Simulation summary

Within HISS, Te substituting for O in m-hafnium oxide (on the O site with 3 Hf neighbours at a mean 2.08 Å, net spin 0 μB at charge +2 and 1 μB at charge +1) (remark: it has rearranged away from the named sites; one charge is never the lowest (negative U); the host also self-traps holes; such values missed their lab check) is found to have a vertical optical emission energy, defect to valence band, charge +1 before capture of 1.85 eV and a vertical photoionization energy for hole emission from charge state +2 of 5.60 eV.